DFT results

Within BEEF-vdW, on RPBE's structures, the (001) monoclinic Mn-Fe-Ga compound Mn$_4$FeGa surface [C2/m] (remark: relaxed again to a c axis 8% shorter than its try's) is found to have a BEEF-vdW hydrogen adsorption energy E$_{ads}$ of -0.30 eV, a BEEF-vdW adsorption energy of CH$_3$ of 0.57 eV and a BEEF-vdW adsorption energy difference E$_{ads}$(H) − E$_{ads}$(CH$_3$) of -0.86 eV.

MgCN2 [R-3m] was studied in DFT-r2SCAN, where its energy of the next band above the CBM at the same k-point, relative to the CBM equals 3.37 eV, its minimum VB1–VB2 splitting over states near the VBM equals 0.00 eV, its m$_h$* along the lightest direction equals 1.42 mₑ, its m$_h$* along the heaviest direction equals 1.68 mₑ, its depth of the highest opposite-spin valence state below the valence band maximum equals 0.00 eV and its energy separation to the next band at the valence band maximum equals 0.00 eV.

Within DFT-r2SCAN, Ni8Si [I4/mmm] is found to have a B$_0$ of 224 GPa.

Within DFT-r2SCAN, interstitial H in monoclinic Nb6C5 [C2/m] (remark: in a cell of 11 atoms) is found to have an interstitial hydrogen binding energy of 0.06 eV and a relaxation volume Ω$_{rel}$ of an interstitial hydrogen atom of 0.1 Å³.

Within DFT-r2SCAN, YPt2Zn3 [P6/mmm] is found to have a shear modulus of 54 GPa and a modulus of elasticity of 144 GPa.

tetragonal potassium silver oxide (KAgO) [I4/mmm] was studied in r²SCAN+rVV10, where its shear modulus equals 15 GPa and its modulus of elasticity equals 38 GPa.

The (401) facet of monoclinic hafnium zirconium nitride (Hf$_5$ZrN$_4$) [C2/m] was studied in DFT-r2SCAN, where its work function Φ equals 3.6 eV.

orthorhombic Ge$_2$SiSe$_6$ [Ibam] was studied in r²SCAN+rVV10, where its density equals 4.39 g cm⁻³, its energy relative to competing phases equals 52 meV atom⁻¹ and its E$_{coh}$ equals 3.56 eV atom⁻¹.